tetragonal Ti8Ni3Ag (P4/mmm) was studied in PET-OMat-S (machine-learned potential), where its lowest optical phonon frequency at Γ (imaginary shown as negative) equals 55.39 cm-1.